additional H atom in a-Ti60Ni40, in one cell, at the highest saddle of the easiest endless path, with nearby atoms Ni 1.62, Ti 1.91, Ti 1.95, Ti 2.05 Å away
functional: r²SCAN
remark: a learned potential made the glass
Bader charge on H: -0.61 e
approximate V̄_H per atom: 2.2 Å³
change in the cell's magnetic moment on adding H: 0.65 μB
greatest distance moved by a host atom (one of the nickel atoms): 0.11 angstrom

bare Cu(111) surface, inhibitor layer of phenylphosphonic acid (bound by PhPO3H2 → PC6H6O3* + ½ H2), 1.48 nm² cell
functional: rev-vdW-DF2//r2SCAN+rVV10
remark: r2SCAN+rVV10 missed its lab check on layers' densities and losses
coverage-dependent reaction energy per added molecule (0 to 0.7 molecules per nm²): -1.18 eV
coverage-dependent reaction energy per added molecule (0.7 to 1.3 molecules per nm²): -1.34 eV
coverage-dependent reaction energy per added molecule (1.3 to 2 molecules per nm²): -1.61 eV
coverage-dependent reaction energy per added molecule (2 to 2.7 molecules per nm²): -1.53 eV
coverage-dependent reaction energy per added molecule (2.7 to 3.4 molecules per nm²): -1.55 eV
coverage-dependent reaction energy per added molecule (3.4 to 4 molecules per nm²): -1.51 eV

alpha-TeO2, P_O
functional: HSE06
remark: this charge state isn't settled
minimum P–O interatomic distance in charge state +5: 1.51 angstrom
off-centre displacement of the P atom at charge +5: 1.73 angstrom
minimum P–O interatomic distance in charge state +4: 1.51 angstrom
off-centre displacement of the P atom at charge +4: 1.86 angstrom
minimum P–O interatomic distance in charge state +2: 1.50 angstrom
off-centre displacement of the P atom at charge +2: 1.18 angstrom

amorphous oxide of In and Ga in the atomic ratio 1:2, O atom (neighbours Ga at 1.81 Å (which has 4 O), Ga at 1.90 Å (6 O), In at 2.02 Å (5 O); 2.5 Å from the defect) at an O vacancy holding one H (charge +1; as H on metal; the missing O was bonded to 2 In and 2 Ga; nearest metals Ga at 1.8 Å, Ga at 2.2 Å, In at 2.3 Å, In at 2.7 Å and Ga at 3.5 Å)
functional: r²SCAN
remark: such values missed their lab check; a learned potential made the glass; includes a lasting rearrangement of the glass
nuclear quadrupole coupling constant C_Q of ¹⁷O: 5.44 MHz
electric field gradient asymmetry parameter: 0.07